Simulation summary

Sc5IrIn4 (P4/mmm), -1% biaxial strain in the (001) plane by r²SCAN → optical reflectivity at a wavelength of 589 nm 50.19 %, real refractive index (589 nm) 3.204, imaginary part of the refractive index at 589 nm 2.838, real refractive index (193 nm) 0.830, imaginary part of the refractive index at 193 nm 2.445